Calculations on [Pt(CH2N5)(OH)(H2O)2] (solvent: water) (square planar, singlet, ligand bound by 1 ring N; ligand, in any protonation state: 5-aminotetrazolate) with B3LYP-D4/C-PCM with no outer waters yield a Pt–N(ring) distance of 1.989 Å, a Pt–OH bond length of 1.993 Å, a shortest Pt–O_w bond distance of 2.094 Å and a longest Pt–O(aqua) distance of 2.107 Å.